First-principles data

Compound	Space group	Case	Theory	Remark	Result
Cu4Zn2Sn2CSe7	P1, no. 1	near configuration	GGA-PBEsol	doubtful	pair interaction energy (negative = attractive) 0.057 eV
SrCuBiSe3(0 1 0) surface	P21/m, no. 11	6.1 Å thick film	HISS+SOC	-	calculated energy band gap 1.1 eV
Y4N2SSe2	C2/m, no. 12	-	r²SCAN	-	formation energy from the elements -2.2 eV per atom
Mg2LaPd2	I4/mmm, no. 139	Sc at the La position (Sc_La), substituted fraction x = 1/5	r²SCAN	-	electronic density of states near the Fermi level (within about 0.4 eV) 0.504 states/eV per atom
RbPS3	Immm	neutral S-on-P antisite, 40-atom cell	r²SCAN+D3(BJ)-ATM	-	total spin moment per cell 1 Bohr magnetons; maximum site-projected spin moment 0.208 Bohr magnetons
InGa3PAs3(0 1 0) surface	P1, no. 1	8.1 Å thick film	r²SCAN+D3(BJ)-ATM	-	surface energy 0.8 J m-2
SrPdZnSn2	P4/nmm, no. 129	-	GGA-PBEsol	-	minimum optical phonon frequency ω_min at the Γ point (imaginary modes negative) 18.44 1/cm
Ti4AuC2As(11-20) surface	P-6m2, no. 187	6.2 Å thick film	GGA-PBEsol	-	surface energy 2.2 J m-2
Ag5Al	Cmmm, no. 65	neutral vacant Ag site (Va_Ag) (site 3 of 3), Ag-rich limit, 36-atom supercell	r²SCAN	-	ΔEf 0.8 eV
MnCoFe4Pt2Pd2Ni2	Pm, no. 6	-	MACE-MPA-0 (machine-learned potential)	-	Hill shear modulus 64.13 GPa; modulus of elasticity (Hill average) 170.8 GPa; highest zone-center phonon frequency of the computed cell 239.8 1/cm; mixing enthalpy with respect to Pm MnCoFe6Pd2Ni2 and Pm MnCoPt6Pd2Ni2 -15.44 meV per atom; Poisson's ratio (Hill) 0.331; polycrystalline longitudinal sound velocity 4.809 km s⁻¹
Zr2NbSe6	-	As at the Se position (As_Se) (next to 1 Nb and 2 Zr) in a sheet, substituted fraction x = 1/18	rev-vdW-DF2	-	WF 5.3 eV
KLi2AcBi2(11-20) surface	P-3m1, no. 164	4.9 Å thick film	GGA-PBEsol	-	electron affinity 2.6 eV